| compound | space group | case | theory | remark | result | lab value |
|---|---|---|---|---|---|---|
| Ni8Al2P | #71 | -1.2% strain applied along the [100] axis | MACE-MPA-0 (machine-learned potential) | - | volume 11.5 A^3/atom | - |
| Na2CdGeSe3Te | #8 | - | SOGGA | - | CBM effective mass 0.15 m₀ | - |
| Sc6Bi2SbTe3 | #12 | biaxial ε∥ = -3%, (001) plane | PBEsol | - | density of states N(E) averaged over approximately EF ± 0.4 eV 0.526 states/eV per atom; energy relative to the unstrained structure 12.55 meV per atom; average in-plane stress (tensile positive) -2.652 GPa | - |
| RbNa2Cu3P2 | #166 | - | PBEsol+D3 | - | E_f -0.31 eV per atom | - |
| NbS2 | - | sheet, +2% uniaxial strain in its plane, at right angles to a shortest lattice vector, other dimensions held | MS2 | - | density of states N(E) averaged over approximately EF ± 0.2 eV 0.651 states/eV per atom | - |
| CsNaTeSe | #156 | - | PBEsol | - | CBM effective mass 0.36 m₀ | - |
| Ca6SnSiO2 | P4/mmm | +1.2% biaxial strain in the (110) plane | SevenNet-l3i5 (machine-learned potential) | - | energy relative to the unstrained structure 2.039 meV per atom; average in-plane stress (tensile positive) 1.203 GPa | - |
| C6H12N2S4 | #2 | P = 1 GPa | rVV10 | without LO-TO splitting | maximum zone-center phonon frequency (no LO-TO splitting) 3127 1/cm | - |
| Ag5Ge | #155 | - | optB88-vdW | - | density of states N(E) averaged over approximately EF ± 0.2 eV 0.295 states/eV per atom | - |
| CsCl-type LaSb | #221 | - | RPA@r2SCAN | - | E_f -1.04 eV per atom | LaSb (NaCl type, Fm-3m): formation enthalpy = -70.8 kcal/mol |
| GeTiO4 | #5 | using the GeSiO4 cell parameters | PBEsol | - | CBM effective mass 1.72 m₀ | - |
| θ-TaN | #187 | ε_biax = -3.6% in the (10-10) plane, all other strains zero | LDA | - | theoretical band gap Eg 0.00 eV | unstrained TaN (ε, hexagonal, P-62m): band gap = 0 eV (a metal, no gap) |